- amorphous gallium-zinc oxide (1:5 Ga:Zn), Zn atom (bonded to 3 O at 1.87 to 1.89 Å), defect-free, quenched sample 4: r²SCAN (remark: such values missed their lab check; a learned potential made the glass) QCC C_Q for Zn-67 58.6 MHz, quadrupole asymmetry parameter η 0.07
- amorphous In-Zn oxide (In:Zn = 1:2), Zn atom (bonded to 4 O; 3.92 Å from the defect) at an O vacancy (charge 0; the missing O was bonded to 2 In and 1 Zn; nearest metals Zn at 1.6 Å, In at 1.7 Å, In at 1.8 Å, In at 3.3 Å and Zn at 3.6 Å): LAK on r2SCAN geometries (remark: such values missed their lab check; a learned potential made the glass) QCC C_Q for Zn-67 16.8 MHz
- amorphous gallium-zinc oxide (1:2 Ga:Zn), Zn atom (bonded to 4 O; 3.91 Å from the defect) at an O vacancy holding one H (charge +1; as H on metal; the missing O was bonded to 4 Zn; nearest metals Zn at 1.7 Å, Zn at 2.0 Å, Zn at 2.2 Å, Zn at 2.7 Å and Zn at 3.2 Å): HSE06 on r2SCAN geometries (remark: such values missed their lab check; a learned potential made the glass) QCC C_Q for Zn-67 25.4 MHz